compound, space group, functional, formation energy [eV per atom]
LaRu2B2, Fddd, DFT (r2SCAN), -0.60